Simulation summary

crystal, system, functional, remark, average initial-state O 1s BE shift vs. the same atoms in the defect-free cell [eV]
amorphous In-Ga-Zn-O (In:Ga:Zn = 2:1:2), "12 non-hydroxyl O atoms (those within 4 Å of the defect) at interstitial H (charge -1; as a hydroxyl; nearest metals Ga at 2.5 Å, Ga at 2.6 Å, Zn at 2.7 Å, Zn at 2.7 Å and Zn at 3.0 Å)", DFT (r2SCAN), "not checked against measurements; a learned potential made the glass; it may ionize in a larger cell; metals trap two of the electrons, and in HSE06 such forms are almost never as stable as charge +1; includes a lasting rearrangement of the glass; without the cell's charged background, about 0.2 eV higher per unit of positive charge", -0.06
amorphous InGaZnO4 cooled from the melt at 270 K/ps, "11 O atoms (those within 4 Å of the defect) at interstitial H (charge -1; as H on metal; nearest metals Zn at 1.6 Å, In at 1.8 Å, Zn at 3.0 Å, Ga at 3.2 Å and In at 3.3 Å)", DFT (r2SCAN), "not checked against measurements; a learned potential made the glass; usually not the lowest form at this charge; includes a lasting rearrangement of the glass; without the cell's charged background, about 0.2 eV higher per unit of positive charge", -0.12
amorphous Ga2O3, "13 non-hydroxyl O atoms (those within 4 Å of the defect) at interstitial H (charge -1; as a hydroxyl; nearest metals Ga at 2.5 Å, Ga at 2.6 Å, Ga at 2.6 Å, Ga at 2.7 Å and Ga at 3.0 Å)", DFT (r2SCAN), "not checked against measurements; a learned potential made the glass; metals trap two of the electrons, and in HSE06 such forms are almost never as stable as charge +1; without the cell's charged background, about 0.2 eV higher per unit of positive charge", -0.27
amorphous In2O3, "12 O atoms (those within 4 Å of the defect) at an O vacancy holding one H (charge +1; as H on metal; the missing O was bonded to 3 In; nearest metals In at 1.9 Å, In at 2.3 Å, In at 2.4 Å, In at 3.4 Å and In at 4.0 Å)", DFT (r2SCAN), "not checked against measurements; a learned potential made the glass; without the cell's charged background, about 0.2 eV higher per unit of positive charge", 0.17